zinc-blende copper monochloride in F$\bar{4}$3m / r2SCAN+D4 / calculated smallest direct band-gap energy E$_g$,dir 1.00 eV [lab value: band gap = 3.3 eV]
tetragonal Ba$_4$Ga$_4$SnSe$_{12}$ in P$\bar{4}$2$_1$c / PBE+D3 / a-axis length 13.651 angstrom / cell parameter along the c axis 6.446 angstrom [lab value: a = 13.607, c = 6.51 Å (tetragonal)]
tetragonal Sr$_2$CuO$_2$Br$_2$ in I4/mmm / r2SCAN+rVV10 / Cu spin magnetic moment m$_s$ 0.50 μ_B
orthorhombic CsTbCdSe$_3$ in Cmcm / rVV10 (remark: 4f levels left out) / calculated band gap 1.81 eV [lab value: band gap = 2.6 eV (single crystal, (001) face)]
zinc-blende aluminium antimonide, structure relaxed with r2SCAN+rVV10 / mTASK / calculated band gap 2.32 eV [lab value: band gap = 1.6 eV (zincblende, 0 K)]
B1 argentous fluoride / r2SCAN+rVV10 (remark: the same as without the splitting, since it is a metal in r²SCAN+rVV10) / maximum Gamma-point phonon wavenumber with the LO-TO correction 206 1/cm [lab value: zone-centre LO phonon = 9.6 THz (NaCl structure)]
C15 TmPt$_2$ / revPBE+D3 / a-axis length 7.532 angstrom [lab value: a = 7.556 Å (MgCu2 type (C15))]
perovskite praseodymium scandium oxide / r2SCAN+rVV10 / enthalpy of formation -3.83 eV atom⁻¹